DFT results

PBEsol on HSE06 geometries run on tetragonal SrTiO₃, complex formed by F incorporated on the O sublattice and Mg incorporated on the Ti sublattice, charge 0, spin 1/2, on the O site with 4 Sr and 2 Ti at a mean 2.49 Å, about C1 symmetry, nucleus: O with 2 Ti at 1.93 to 2.00 Å and 2 Sr at 2.65 to 2.74 Å, 2.68 Å from the atom with the most spin (remark: this charge is never the stable one; some of the distortion may be the host's own) finished: isotropic ¹⁷O hyperfine coupling a = -4.73 MHz, axial ¹⁷O hyperfine coupling b (A∥ = a + 2b) = -11.8 MHz, quadrupole coupling eQVzz/h of ¹⁷O = -1.19 MHz, net spin on the atom (in its Voronoi cell) = 0.075 electrons